Computed values

Task: estimate the HSE06 result for ZnBeGe2As4 (I-4).
Answer: calculated minimum direct band gap 1.59 eV and calculated fundamental gap including spin–orbit effects 1.19 eV